Formula, Symmetry, Method, HSE06+SOC band gap indirectness (E_dir − Eg) [eV]
AlZnSbTe, Pmn2_1, HSE06 with spin-orbit coupling, 0.04
AuCa2Sb, Fm-3m, HSE06 with spin-orbit coupling, 0.00